First-principles data

We ran r²SCAN on Hf3NbO8 (space group Cmmm) (+4.5% uniaxial strain along [010]) and found that its volume is 11.0 Å³ per atom.
When Ti₅Al₂C₃ MAX phase (ε_biax = +1% in the (11-20) plane) is calculated with SevenNet-l3i5 (machine-learned potential), the volume is 13.5 Å³ per atom.
When Zr₃Pt₂Si₄ (space group No. 12) (ε_biax = -0.75% in the (010) plane) is calculated with PET-OMat-S (machine-learned potential), the volume is 16.7 Å³ per atom.
We ran MACE-MPA-0 (machine-learned potential) on Ag₁₂NiIn₃ (space group No. 123) (-2.4% [001] uniaxial strain) and found that its volume is 18.3 Å³ per atom.